Computed values

compound; case; theory; remark; zero-point-corrected log10 of the reverse reaction rate in s⁻¹ at 125 °C; zero-point-corrected log10 of the reverse reaction rate in s⁻¹ at 400 °C
O vacancy in the near-interface region of La-doped HfO2/SiO2 on Si(001); 1.0 Å into the amorphous HfO2 from interface 2, the first interface of SiO2 with HfO2, total charge +1, reaction: H in the O vacancy → the vacancy + H on a nearby anion; HISS + transition-state theory with a kT/h prefactor; "one path at one site in one model; an end point may not be fully relaxed; may include a change elsewhere in the stack; not checked against measurements"; 5.5; 8.8
an O vacancy near the interface of SiO2 on Si(001) (model 3); 5.7 Å into the amorphous SiO2 from interface 1, total charge 0, reaction: Si-Si + a free H atom → Si• + H-Si, or a bridge of H; HISS + transition-state theory with a kT/h prefactor; "one path at one site in one model; not checked against measurements"; -11.6; -1.4
O vacancy near the interface of SiO2 on Si-strained Si0.75Ge0.25(110); 0.1 Å into the Si0.75Ge0.25 from interface 1, total charge +1, reaction: Si-H-Si → Si-Si + H on a nearby anion; HSE06 + transition-state theory with a kT/h prefactor; "one path at one site in one model; the products have a lower arrangement; not checked against measurements"; -5.2; 2.4
a regular O atom near the interface of GeO2 on Ge(001); 0.6 Å into the amorphous GeO2 from interface 1, total charge +1, reaction: H in a bond of the channel → H on the interface's O; HISS + transition-state theory with a kT/h prefactor; "one path at one site in one model; an end point may not be fully relaxed; more than one step, with one saddle converged; not checked against measurements"; -14.2; -2.9